freestanding (001)-oriented film of θ-phase Al₂O₃ (C2/m, 6 cation layers thick), indexed on a 11.8 × 2.9 × 5.6 Å cell, bare / r2SCAN on r2SCAN+rVV10 geometries (remark: not checked against measurements) / energy of the crystal that it was cut from relative to the bulk α (corundum, R-3c) phase 54.6 meV per cation